Simulation summary

Formula & System & Functional & Remark & Result \\
\hline
amorphous HfO2 with 6.7 OH/nm² & reaction O-H* + Hf(NMe2)4 → O-Hf(NMe2)3* + HNMe2 (Hf(NMe2)4 = tetrakis(dimethylamido)hafnium) at a full inhibitor layer of FC6H4NH2 (bound by FC6H4NH2 + OH* → C6H5NF* + H2O; 3.3 per nm²), simulation cell cross-section 1.19 nm² & r2SCAN+rVV10 & not checked against measurements; a surface atom is drawn up, over an unknown barrier; from a constrained structure, not a true saddle; one patch of a glass that a learned potential made; the inhibitors move aside, over an unknown barrier & transition-state energy (relative to the separated reactants) 0.16 eV; activation barrier (from the adsorbed state) 1.02 eV; shift of the transition-state energy by the inhibitor (inhibited less uninhibited surface, each at its best site) 2.21 eV \\
TiN (100), bare & MoCl5 adsorbed on a full inhibitor layer of 2,2,6,6-tetramethyl-3,5-heptanedione (enol) (bound by Hthd → C11H19O2* + ½ H2; 1.7 per nm²), less one molecule per cell,, surface cell area 1.78 nm², p = 10 Pa & transition-state theory on optB88-vdW//r2SCAN+rVV10 & not checked against measurements; its electronic state is in doubt; with estimated vibrations & log10 of the equilibrium fractional coverage by the intact molecule, ignoring reactions (400 °C) 0.0 \\
OH-terminated α-cristobalite SiO2(101) (single silanols, 4.9 OH/nm²) & reaction O-H* + HfCp(NMe2)3 → O-Hf(C5H5)(NMe2)2* + HNMe2 (HfCp(NMe2)3 = (cyclopentadienyl)tris(dimethylamido)hafnium), simulation cell cross-section 1.63 nm² & r2SCAN+rVV10 & - & Bader charge of the reacting O atom at the transition state -1.54 e; Bader charge of the reacting H atom at the transition state 0.57 e; Bader charge of the reacting Hf atom at the transition state 2.35 e; Bader charge of the reacting N atom at the transition state -1.25 e \\
hydroxylated rutile SnO2(110) (4.7 terminal and 4.7 bridging OH per nm²) & tetrakis(dimethylamido)hafnium adsorbed, simulation cell cross-section 1.29 nm² & r2SCAN+rVV10 & a lower, reacted state exists; an electron probably moves on adsorption; sensitive to the slab's thickness & change in the cell's dipole moment on adsorption (positive if its positive end points outward) 1.23 e Å; zero-point correction to the adsorption energy 0.06 eV; harmonic entropy of adsorption (250 °C, 1 bar) -248 J/(mol K) \\